Calculated properties

crystal  symmetry  method  result
CaAuF4  I4/mcm  r2SCAN meta-GGA  mean Au spin magnetic moment including the spin polarization it induces 1 Bohr magnetons
EuFe2P2  I4/mmm  r2SCAN+U  mean Eu spin magnetic moment including the spin polarization it induces 7.05 Bohr magnetons; mean Fe spin magnetic moment including the spin polarization it induces 2.27 Bohr magnetons
V2MoRh  P4/mmm  r2SCAN meta-GGA  mean V spin magnetic moment including the spin polarization it induces 0.49 Bohr magnetons
HoCoGe  Pnma  r2SCAN meta-GGA  mean Co spin magnetic moment including the spin polarization it induces 1.07 Bohr magnetons